First-principles data

* BeZn₃SeTeS₂ (Pmm2, no. 25): DFT-HSE06 calculated VBM–CBM gap 2.0 eV
* HfSnO4 (Pmmm): DFT-HSE06 calculated VBM–CBM gap 3.8 eV